* SrCaPt2Cd (space group Imm2, No. 44): GGA-PBEsol bulk modulus 77 GPa